Compound & Symmetry & Method & ΔH$_f$ [eV atom⁻¹] \\
\hline
CsNbO$_3$ & P4mm & HSE06 hybrid DFT & -2.58 \\
Ni4CuSn2Sb & I4/mmm & DFT (PBEsol) & 0.21 \\